{"compound": "clean NiAl(110) slab", "system": "surface Ni atom (bonded to 6 Al and 4 Ni, and to C of the adsorbate; level with the adsorbate-free surface's top heavy atom) beside reacted COS (split into CO (on Ni) and S (on Al and Ni)), coverage 1.08 per nm²", "method": "RPBE ΔSCF on r²SCAN+rVV10 geometries", "remark": "its lab check passed, but had no case like this; other products may be lower", "Ni 2p3/2 binding energy (referenced to the Fermi level, calibrated to one measured line) [eV]": 853.72, "Ni 2p3/2 CLS relative to the substrate component [eV]": 0.84}
{"compound": "clean (010) face of orthorhombic NiSi (Pnma, shortest axis b)", "system": "surface Ni atom (bonded to 5 Si, and to Ta of the adsorbate; level with the adsorbate-free surface's top heavy atom) beside intact adsorbed TaCl5, coverage 0.89 per nm²", "method": "r²SCAN ΔSCF on r²SCAN+rVV10 geometries", "remark": "its lab check passed, but had no case like this; the thin slab distorts; the surface is metastable, as it has a lower form; its calibration, in a metal, may not carry over; at best metastable, as a reacted form is lower", "Ni 2p3/2 binding energy (referenced to the Fermi level, calibrated to one measured line) [eV]": 853.61}